Calculated properties

According to ωB97M-V//ωB97X-D3(BJ), the gas-phase dissociative ionization e⁻ + VCl3(NCO) → VCl2(NCO)⁺ + Cl + 2 e⁻ (remark: not checked against measurements) has a thermochemical threshold at 0 K of 12.09 eV.
According to B2GP-PLYP-D3(BJ)//ωB97X-D3(BJ), the gas-phase dissociative ionization e⁻ + CuCp(CO) → Cu(CO) + Cp⁺ + 2 e⁻ (remark: not checked against measurements) has a thermochemical threshold at 0 K of 12.29 eV.
According to CCSD(T)//ωB97X-D3(BJ), the gas-phase dissociative electron attachment e⁻ + HfCpBr → HfCp + Br⁻ (remark: not checked against measurements; a ground state's spin is unsure; spin-contaminated) has a thermochemical threshold at 0 K of 1.39 eV.
At the B2GP-PLYP-D3(BJ)//ωB97X-D3(BJ) level, the electron-impact fragmentation of CF3SF5 gas into the cation SF5CF2⁺ and the atomic anion F⁻ (parent molecule: trifluoromethylsulfur pentafluoride) (remark: not checked against measurements) shows a thermochemical threshold at 0 K of 10.88 eV.
According to CCSD(T)//ωB97X-D3(BJ), the gas-phase dissociative electron attachment e⁻ + PtHMe3 → PtMe3⁻ + H (remark: not checked against measurements) has a thermochemical threshold at 0 K of 0.30 eV.
At the CCSD(T)//ωB97X-D3(BJ) level, the electron-attachment-induced fragmentation of vapor-phase O2CH into CO2⁻ and neutral H (parent molecule: the neutral radical of the formato ligand) (remark: not checked against measurements) shows a thermochemical threshold at 0 K of -0.09 eV.
According to CCSD(T)//ωB97X-D3(BJ), gas-phase WCl2⁺ production via e⁻ + WCl2(NH2) → WCl2⁺ + NH2 + 2e⁻ (remark: not checked against measurements) has a thermochemical threshold at 0 K of 12.22 eV.
At the B2GP-PLYP-D3(BJ)//ωB97X-D3(BJ) level, the gas-phase ion-pair formation e⁻ + MgH(NEtMe) → MgH⁻ + NEtMe⁺ (rearranged) + e⁻ (remark: not checked against measurements) shows a thermochemical threshold at 0 K of 7.45 eV.